We ran r2SCAN+rVV10 on the reaction O-H* + HfCl4 → O-HfCl3* + HCl at a full inhibitor layer of (tert-butyl)(dimethylamino)dimethylsilane (bound by SiMe2(tBu)(NMe2) + H* → SiC6H15* + C2H7N; 2.1 per nm²) on amorphous SiO2 surface with an OH density of 4.1 nm⁻² (A = 1.45 nm² per cell) (remark: not checked against measurements; one patch of a glass that a learned potential made; the slab has a lower form) and found that its E_TS relative to the separated reactants is 0.06 eV, its E_a from the adsorbed state is 0.83 eV, its inhibitor-induced shift in transition-state energy (inhibited minus uninhibited surface, each at its best site) is 0.79 eV, its reaction energy to the adsorbed products, relative to the separated reactants is -0.16 eV and its ΔE_rxn (separated reactants → separated products) is 0.08 eV.

We ran transition-state theory on r2SCAN+rVV10 on H2 adsorbed on amorphous HfO2 with 6.7 OH nm⁻² after the reaction O-H* + MoO2Br2 → O-MoO2Br* + HBr (in-plane cell area 1.19 nm², pressure of the gas 10 Pa) (remark: not checked against measurements; one patch of a glass that a learned potential made) and found that its log10 θ_eq of the intact molecule at 250 °C, neglecting reactions is -7.5.

We ran transition-state theory on r2SCAN+rVV10 on tricarbonyl(trimethylenemethane)ruthenium adsorbed on a full inhibitor layer of diethyl sulfide (bound by Et2S → C4H9S* + ½ H2; 2.7 per nm²), less one molecule per cell, on bare Cu(111) (1.48 nm² cell) (remark: not checked against measurements; the inhibitors move aside, over an unknown barrier; with estimated vibrations) and found that its log10(A_des / s⁻¹) for molecular desorption at 250 °C is 18.1, its base-10 logarithm of the rate constant for desorption of the intact molecule in s⁻¹ at 150 °C is 7.5, its base-10 logarithm of the rate constant for desorption of the intact molecule in s⁻¹ at 250 °C is 9.5 and its base-10 logarithm of the rate constant for desorption of the intact molecule in s⁻¹ at 350 °C is 10.9.

We ran transition-state theory on optB88-vdW//r2SCAN+rVV10 on the reaction MoOF4 → MoF4* + O* at a full inhibitor layer of butanethiol (bound by BuSH → C4H9S* + ½ H2; 6.1 per nm²), less one molecule per cell, on bare W(110) (1.48 nm² cell, gas at 10 Pa) (remark: not checked against measurements; from a constrained structure, not a true saddle; the adsorbed precursor is ionized, so this holds only at about one per cell; the rate leaves out the wait in a deeper state, so may be far too fast; the reference layer relaxed to a lower form; the top may be a constrained point on the way into the layer; with estimated vibrations) and found that its activation energy of the reaction from the adsorbed state, from the local Arrhenius slope at 400 °C is 0.30 eV and its log10 of the first-order rate constant for reaction of the adsorbed species, in s⁻¹, at 400 °C is 9.9.